Simulation summary

formula & space group & case & functional & remark & result \\
\hline
Y$_{0.65}$In$_{0.35}$TaO$_{4}$ & P2/c & randomly substituted solid solution & r2SCAN & - & mixing enthalpy 16.0 meV atom⁻¹; regular-solution interaction parameter 0.422 eV per shared site; density 7.65 g cm⁻³; volume in excess of the Vegard's law prediction 1.6 % \\
MgZnTe (Mg content 75%) & P6$_{3}$mc & randomly substituted solid solution & r2SCAN+rVV10 & - & mixing enthalpy 11.5 meV atom⁻¹; regular-solution interaction parameter 0.123 eV per shared site; density 4.20 g cm⁻³; volume in excess of the Vegard's law prediction 0.0 % \\
InAlN (In content 25%) & P6$_{3}$mc & randomly substituted solid solution & r2SCAN & - & mixing enthalpy 53.1 meV atom⁻¹; regular-solution interaction parameter 0.566 eV per shared site; density 4.53 g cm⁻³; volume in excess of the Vegard's law prediction -0.2 % \\
LaCuPdSi2 & I4/mmm & random alloy & r2SCAN & - & mixing enthalpy -2.1 meV atom⁻¹; regular-solution interaction parameter -0.021 eV per shared site; density 6.85 g cm⁻³; volume in excess of the Vegard's law prediction 0.3 % \\
HgTeS (S content 11.4%) & F$\bar{4}$3m & randomly substituted solid solution & r2SCAN+rVV10 & - & mixing enthalpy 7.7 meV atom⁻¹; regular-solution interaction parameter 0.153 eV per shared site; density 7.86 g cm⁻³; volume in excess of the Vegard's law prediction -0.2 % \\
AgGaS1.5Se0.5 & I-42d & random alloy & r2SCAN & - & mixing enthalpy 3.7 meV atom⁻¹; regular-solution interaction parameter 0.039 eV per shared site; density 4.94 g cm⁻³; volume in excess of the Vegard's law prediction -0.2 % \\
(Sr$_{0.625}$Ca$_{0.375}$)$_{2}$SiO$_{4}$ & P2$_{1}$/c & randomly substituted solid solution & r2SCAN & - & mixing enthalpy 12.3 meV atom⁻¹; regular-solution interaction parameter 0.184 eV per shared site; density 4.11 g cm⁻³; volume in excess of the Vegard's law prediction 0.4 % \\
Mo$_{0.733}$V$_{0.267}$B & Cmcm & randomly substituted solid solution & r2SCAN & - & mixing enthalpy -4.9 meV atom⁻¹; regular-solution interaction parameter -0.050 eV per shared site; density 7.89 g cm⁻³; volume in excess of the Vegard's law prediction 0.4 % \\
Ge$_{0.629}$Pb$_{0.371}$Te & R3m & randomly substituted solid solution & r2SCAN+rVV10 & - & mixing enthalpy 31.7 meV atom⁻¹; regular-solution interaction parameter 0.271 eV per shared site; density 6.85 g cm⁻³; volume in excess of the Vegard's law prediction 2.3 % \\
Sc$_{0.25}$In$_{0.75}$NbO$_{4}$ & P2/c & randomly substituted solid solution & r2SCAN & - & mixing enthalpy 1.9 meV atom⁻¹; regular-solution interaction parameter 0.060 eV per shared site; density 5.87 g cm⁻³; volume in excess of the Vegard's law prediction 0.0 % \\
LaCu0.25Pt0.75Ge2 & Cmcm & random alloy & r2SCAN & - & mixing enthalpy 3.8 meV atom⁻¹; regular-solution interaction parameter 0.081 eV per shared site; density 8.85 g cm⁻³; volume in excess of the Vegard's law prediction 0.1 % \\
RuAl$_{0.5}$Hf$_{0.5}$ & Pm$\bar{3}$m & randomly substituted solid solution & r2SCAN & - & mixing enthalpy -8.9 meV atom⁻¹; regular-solution interaction parameter -0.071 eV per shared site; density 11.21 g cm⁻³; volume in excess of the Vegard's law prediction 0.8 % \\
Al$_{3}$RuC$_{3}$ & R$\bar{3}$m & randomly substituted solid solution & r2SCAN & - & mixing enthalpy 181.3 meV atom⁻¹; regular-solution interaction parameter 1.692 eV per shared site; density 4.45 g cm⁻³; volume in excess of the Vegard's law prediction 1.3 % \\
Cd$_{0.875}$V$_{0.125}$S & P6$_{3}$mc & randomly substituted solid solution & r2SCAN+rVV10 & - & mixing enthalpy 21.4 meV atom⁻¹; regular-solution interaction parameter 0.391 eV per shared site; total spin moment per atom 0.19 μB per atom; density 4.63 g cm⁻³; volume in excess of the Vegard's law prediction 0.5 % \\
Ag0.733Cu1.267ZnSnS4 & I-42m & random alloy & r2SCAN & - & mixing enthalpy 7.9 meV atom⁻¹; regular-solution interaction parameter 0.136 eV per shared site; density 4.69 g cm⁻³; volume in excess of the Vegard's law prediction -0.2 % \\
CuAl$_{0.25}$In$_{0.75}$S$_{2}$ & I$\bar{4}$2d & randomly substituted solid solution & r2SCAN & - & mixing enthalpy 7.3 meV atom⁻¹; regular-solution interaction parameter 0.155 eV per shared site; density 4.47 g cm⁻³; volume in excess of the Vegard's law prediction 0.0 % \\
MoIr$_{0.233}$Rh$_{0.767}$ & Pmma & randomly substituted solid solution & r2SCAN & - & mixing enthalpy -2.6 meV atom⁻¹; regular-solution interaction parameter -0.029 eV per shared site; density 12.55 g cm⁻³; volume in excess of the Vegard's law prediction 0.0 % \\
Al$_{0.633}$V$_{0.367}$Sb & F$\bar{4}$3m & randomly substituted solid solution & r2SCAN+rVV10 & - & mixing enthalpy 11.8 meV atom⁻¹; regular-solution interaction parameter 0.102 eV per shared site; total spin moment per atom 0.37 μB per atom; density 4.43 g cm⁻³; volume in excess of the Vegard's law prediction 0.8 % \\
ScMg$_{0.233}$Al$_{0.767}$ & Pm$\bar{3}$m & randomly substituted solid solution & r2SCAN & - & mixing enthalpy -21.1 meV atom⁻¹; regular-solution interaction parameter -0.236 eV per shared site; total spin moment per atom 0.00 μB per atom; density 2.97 g cm⁻³; volume in excess of the Vegard's law prediction -0.5 % \\
ZnSn0.5Ge0.5P2 & I-42d & random alloy & r2SCAN & - & mixing enthalpy 10.6 meV atom⁻¹; regular-solution interaction parameter 0.169 eV per shared site; density 4.36 g cm⁻³; volume in excess of the Vegard's law prediction 0.1 % \\
Ru$_{0.75}$Re$_{0.25}$ & P6$_{3}$/mmc & randomly substituted solid solution & r2SCAN & - & mixing enthalpy -50.4 meV atom⁻¹; regular-solution interaction parameter -0.269 eV per shared site; density 14.74 g cm⁻³; volume in excess of the Vegard's law prediction -0.1 % \\
Ga0.625Mo0.375P & F-43m & random alloy & r2SCAN & The cell didn't keep the structure that is given, since its atoms lie 0.36 Å (rms) from their sites, so its values are those of a distorted form & mixing enthalpy 67.2 meV atom⁻¹; regular-solution interaction parameter 0.574 eV per shared site; density 4.64 g cm⁻³; volume in excess of the Vegard's law prediction -2.1 % \\
ZrV0.75Mn0.25P & Pnma & random alloy & r2SCAN & - & mixing enthalpy 15.5 meV atom⁻¹; regular-solution interaction parameter 0.248 eV per shared site; total spin moment per atom 0.20 μB per atom; density 6.29 g cm⁻³; volume in excess of the Vegard's law prediction 1.0 % \\
Al$_{0.254}$Rh$_{0.746}$ & Fm$\bar{3}$m & randomly substituted solid solution & r2SCAN & - & mixing enthalpy -451.2 meV atom⁻¹; regular-solution interaction parameter -2.381 eV per shared site; density 10.11 g cm⁻³; volume in excess of the Vegard's law prediction -3.6 % \\